compound	space group	case	lab value	functional	remark	energy of formation [eV/atom]
AlLaB2O6	R-3, No. 148	-	-	HSE06	doubtful: it includes the strain energy of another functional's geometry	-3.07
Co2PtFe2Mn	Cmmm, No. 65	-	-	PET-OMat-S (machine-learned potential)	-	-0.09
Pd3ScZn2	P4/mmm, No. 123	-	-	r²SCAN	-	-0.71
Hf2Pt6C	Fm-3m	-	-	LDA	doubtful: it includes the strain energy of another functional's geometry	-0.44
Al2CaSiO6	Cc, No. 9	-	Al2CaSiO6 (Ca-Tschermak clinopyroxene, C2/c): formation enthalpy -3306 kJ/mol (298 K)	SCAN	doubtful: it includes the strain energy of another functional's geometry	-3.35
Pt7Ru2	P-31m, No. 162	-	-	MS-PBEl	doubtful: it includes the strain energy of another functional's geometry	0.00
Sn2PbMgTe4	Imma, No. 74	Imma chemical order, 46% hetero-pairs	-	r²SCAN	-	-0.47
HfTiTe4	P-1	-	-	PET-OMat-S (machine-learned potential)	doubtful: it includes the strain energy of another functional's geometry	-0.75
AsAuF6	Fm-3m	-	-	r²SCAN	-	-1.78
CoRuV6	Pm-3, No. 200	-	-	PET-OMat-S (machine-learned potential)	-	-0.21
Bi2Te3-type diindium tritelluride	R-3m, No. 166	-	In2Te3 (F-43m): formation enthalpy -47 kcal/mol, or -0.408 eV/atom (298 K)	r2SCAN+D3(BJ)	-	-0.37
AlInHg2Cl4	Cm, No. 8	-	-	r²SCAN	-	-1.14